| compound | symmetry | functional | remark | result |
|---|---|---|---|---|
| In<sub>3</sub>AsSe<sub>3</sub> | Pmn2<sub>1</sub>, No. 31 | r²SCAN + SOC | The undoped crystal's own electrons and holes change the coefficient by 10 μV/K or more up to 10¹⁸ per cm³ at 600 K and up to 10¹⁹ at 900 K, and the second set's often at heavier doping and lower temperature too. Those values, of which some even have their sign reversed, hang on the gap, and on giving electrons and holes the same relaxation time. r2SCAN usually makes a gap too narrow. HSE06 gives these bands a gap of 1.01 eV | σ<sub>c</sub>/τ (undoped, 300 K) 4.2e-05 ×10¹⁸ per Ω m s; σ<sub>c</sub>/τ (undoped, 600 K) 0.022 ×10¹⁸ per Ω m s; σ<sub>c</sub>/τ (undoped, 900 K) 0.22 ×10¹⁸ per Ω m s |
| ordered In<sub>0.5</sub>Al<sub>0.5</sub>Se | I4/mcm, No. 140 | r²SCAN + SOC | The undoped crystal's own electrons and holes change the coefficient by 10 μV/K or more up to 10²¹ per cm³ at 300 K, up to 10²¹ at 600 K and up to 10²¹ at 900 K, and the second set's often at heavier doping and lower temperature too. Those values, of which some even have their sign reversed, hang on the overlap, and on giving electrons and holes the same relaxation time. r2SCAN can close a real gap. HSE06 gives these bands no gap | electrical conductivity per relaxation time σ/τ of the undoped material at 300 K 47 ×10¹⁸ per Ω m s; electrical conductivity per relaxation time σ/τ of the undoped material at 600 K 49 ×10¹⁸ per Ω m s; electrical conductivity per relaxation time σ/τ of the undoped material at 900 K 53 ×10¹⁸ per Ω m s |
| BaCaMgP2 | Cmc21 | r²SCAN + SOC | The undoped crystal's own electrons and holes change the coefficient by 10 μV/K or more up to 10¹⁸ per cm³ at 900 K, and the second set's often at heavier doping and lower temperature too. Those values hang on the gap, and on giving electrons and holes the same relaxation time. r2SCAN usually makes a gap too narrow. HSE06 gives these bands a gap of 1.38 eV | a-axis electrical conductivity per relaxation time σ/τ of the undoped material at 600 K 0.00019 ×10¹⁸ per Ω m s; a-axis electrical conductivity per relaxation time σ/τ of the undoped material at 900 K 0.011 ×10¹⁸ per Ω m s; σ<sub>b</sub>/τ (undoped, 600 K) 4.6e-05 ×10¹⁸ per Ω m s; σ<sub>b</sub>/τ (undoped, 900 K) 0.0025 ×10¹⁸ per Ω m s; σ<sub>c</sub>/τ (undoped, 600 K) 0.00014 ×10¹⁸ per Ω m s; σ<sub>c</sub>/τ (undoped, 900 K) 0.0085 ×10¹⁸ per Ω m s |
| Cu<sub>2</sub>ZnSiTe<sub>3</sub>S | Cm, No. 8 | r²SCAN + SOC | The undoped crystal's own electrons and holes change the coefficient by 10 μV/K or more up to 10¹⁸ per cm³ at 600 K and up to 10¹⁹ at 900 K, and the second set's often at heavier doping and lower temperature too. Those values, of which some even have their sign reversed, hang on the gap, and on giving electrons and holes the same relaxation time. r2SCAN usually makes a gap too narrow. HSE06 gives these bands a gap of 1.02 eV | intrinsic conductivity per unit relaxation time (σ/τ) along the best-conducting principal axis at T = 300 K 0.00012 ×10¹⁸ per Ω m s; intrinsic conductivity per unit relaxation time (σ/τ) along the best-conducting principal axis at T = 600 K 0.042 ×10¹⁸ per Ω m s; intrinsic conductivity per unit relaxation time (σ/τ) along the best-conducting principal axis at T = 900 K 0.42 ×10¹⁸ per Ω m s; second-largest eigenvalue of the σ/τ tensor at zero doping and 300 K 5.6e-05 ×10¹⁸ per Ω m s; second-largest eigenvalue of the σ/τ tensor at zero doping and 600 K 0.020 ×10¹⁸ per Ω m s; second-largest eigenvalue of the σ/τ tensor at zero doping and 900 K 0.20 ×10¹⁸ per Ω m s |
| Ta<sub>2</sub>Rh<sub>2</sub>InSb | I-42d, No. 122 | HSE06 + SOC | - | electrical conductivity per relaxation time σ/τ of the undoped material at 600 K 4.4e-05 ×10¹⁸ per Ω m s; electrical conductivity per relaxation time σ/τ of the undoped material at 900 K 0.0045 ×10¹⁸ per Ω m s |
| beta-PtO<sub>2</sub> | Pnnm, No. 58 | r²SCAN + SOC | The undoped crystal's own electrons and holes change the coefficient by 10 μV/K or more up to 10¹⁸ per cm³ at 600 K and up to 10²⁰ at 900 K, and the second set's often at heavier doping and lower temperature too. Those values, of which some even have their sign reversed, hang on the gap, and on giving electrons and holes the same relaxation time. r2SCAN usually makes a gap too narrow. HSE06 gives these bands a gap of 2.04 eV | electrical conductivity per relaxation time σ/τ of the undoped material at 600 K 0.0097 ×10¹⁸ per Ω m s; electrical conductivity per relaxation time σ/τ of the undoped material at 900 K 0.26 ×10¹⁸ per Ω m s |
| Y<sub>3</sub>Ag<sub>3</sub>SnS<sub>8</sub> | R-3m, No. 166 | HSE06 + SOC | - | a-axis electrical conductivity per relaxation time σ/τ of the undoped material at 600 K 0.00038 ×10¹⁸ per Ω m s; a-axis electrical conductivity per relaxation time σ/τ of the undoped material at 900 K 0.021 ×10¹⁸ per Ω m s; σ<sub>c</sub>/τ (undoped, 600 K) 0.00019 ×10¹⁸ per Ω m s; σ<sub>c</sub>/τ (undoped, 900 K) 0.0094 ×10¹⁸ per Ω m s |
| TaNiB<sub>2</sub> | Pnma, No. 62 | r²SCAN + SOC | The undoped crystal's own electrons and holes change the coefficient by 10 μV/K or more up to 10²¹ per cm³ at 300 K, up to 10²¹ at 600 K and up to 10²¹ at 900 K, and the second set's often at heavier doping and lower temperature too. Those values hang on the overlap, and on giving electrons and holes the same relaxation time. r2SCAN can close a real gap. HSE06 gives these bands no gap | a-axis electrical conductivity per relaxation time σ/τ of the undoped material at 300 K 290 ×10¹⁸ per Ω m s; a-axis electrical conductivity per relaxation time σ/τ of the undoped material at 600 K 290 ×10¹⁸ per Ω m s; a-axis electrical conductivity per relaxation time σ/τ of the undoped material at 900 K 300 ×10¹⁸ per Ω m s; σ<sub>b</sub>/τ (undoped, 300 K) 170 ×10¹⁸ per Ω m s; σ<sub>b</sub>/τ (undoped, 600 K) 170 ×10¹⁸ per Ω m s; σ<sub>b</sub>/τ (undoped, 900 K) 180 ×10¹⁸ per Ω m s |
| Ag<sub>5</sub>PTe<sub>2</sub>S<sub>4</sub> | Amm2, No. 38 | r²SCAN + SOC | The undoped crystal's own electrons and holes change the coefficient by 10 μV/K or more up to 10²⁰ per cm³ at 300 K, up to 10²¹ at 600 K and up to 10²¹ at 900 K, and the second set's often at heavier doping and lower temperature too. Those values, of which some even have their sign reversed, hang on the overlap, and on giving electrons and holes the same relaxation time. r2SCAN can close a real gap. HSE06 gives these bands a gap of 0.16 eV | σ<sub>c</sub>/τ (undoped, 300 K) 32 ×10¹⁸ per Ω m s; σ<sub>c</sub>/τ (undoped, 600 K) 65 ×10¹⁸ per Ω m s; σ<sub>c</sub>/τ (undoped, 900 K) 100 ×10¹⁸ per Ω m s |
| Al<sub>2</sub>GeTe | I-42d, No. 122 | r²SCAN + SOC | - | electrical conductivity per relaxation time σ/τ of the undoped material at 600 K 4.8e-05 ×10¹⁸ per Ω m s; electrical conductivity per relaxation time σ/τ of the undoped material at 900 K 0.0051 ×10¹⁸ per Ω m s |
| Cu<sub>3</sub>TaTeSe<sub>2</sub>S | Cm, No. 8 | r²SCAN + SOC | - | electrical conductivity per relaxation time σ/τ of the undoped material at 900 K 0.00063 ×10¹⁸ per Ω m s |
| AgHg<sub>2</sub>GaS<sub>4</sub> | I-42m, No. 121 | r²SCAN + SOC | The undoped crystal's own electrons and holes change the coefficient by 10 μV/K or more up to 10¹⁸ per cm³ at 600 K and up to 10¹⁹ at 900 K, and the second set's often at heavier doping and lower temperature too. Those values, of which some even have their sign reversed, hang on the gap, and on giving electrons and holes the same relaxation time. r2SCAN usually makes a gap too narrow. HSE06 gives these bands a gap of 1.20 eV | electrical conductivity per relaxation time σ/τ of the undoped material at 300 K 0.00011 ×10¹⁸ per Ω m s; electrical conductivity per relaxation time σ/τ of the undoped material at 600 K 0.045 ×10¹⁸ per Ω m s; electrical conductivity per relaxation time σ/τ of the undoped material at 900 K 0.42 ×10¹⁸ per Ω m s |
| In2GaAlTe4 | C2 | HSE06 + SOC | - | intrinsic conductivity per unit relaxation time (σ/τ) along the best-conducting principal axis at T = 600 K 0.034 ×10¹⁸ per Ω m s; intrinsic conductivity per unit relaxation time (σ/τ) along the best-conducting principal axis at T = 900 K 0.64 ×10¹⁸ per Ω m s; second-largest eigenvalue of the σ/τ tensor at zero doping and 600 K 0.0084 ×10¹⁸ per Ω m s; second-largest eigenvalue of the σ/τ tensor at zero doping and 900 K 0.15 ×10¹⁸ per Ω m s; lowest principal conductivity over scattering time at 600 K without doping 0.0072 ×10¹⁸ per Ω m s; lowest principal conductivity over scattering time at 900 K without doping 0.13 ×10¹⁸ per Ω m s |
| CdBe4Te5 | I-4m2 | r²SCAN + SOC | - | electrical conductivity per relaxation time σ/τ of the undoped material at 900 K 4e-05 ×10¹⁸ per Ω m s |
| orthorhombic BaZn<sub>2</sub>As<sub>2</sub> | - | HSE06 + SOC | - | electrical conductivity per relaxation time σ/τ of the undoped material at 600 K 0.0029 ×10¹⁸ per Ω m s; electrical conductivity per relaxation time σ/τ of the undoped material at 900 K 0.057 ×10¹⁸ per Ω m s |
| Sr<sub>3</sub>InP<sub>3</sub> | Pnma, No. 62 | r²SCAN + SOC | The undoped crystal's own electrons and holes change the coefficient by 10 μV/K or more up to 10¹⁸ per cm³ at 900 K, and the second set's often at heavier doping and lower temperature too. Those values hang on the gap, and on giving electrons and holes the same relaxation time. r2SCAN usually makes a gap too narrow. HSE06 gives these bands a gap of 1.42 eV | a-axis electrical conductivity per relaxation time σ/τ of the undoped material at 600 K 6.8e-05 ×10¹⁸ per Ω m s; a-axis electrical conductivity per relaxation time σ/τ of the undoped material at 900 K 0.0042 ×10¹⁸ per Ω m s; σ<sub>b</sub>/τ (undoped, 600 K) 0.00033 ×10¹⁸ per Ω m s; σ<sub>b</sub>/τ (undoped, 900 K) 0.023 ×10¹⁸ per Ω m s; σ<sub>c</sub>/τ (undoped, 600 K) 3.9e-05 ×10¹⁸ per Ω m s; σ<sub>c</sub>/τ (undoped, 900 K) 0.0022 ×10¹⁸ per Ω m s |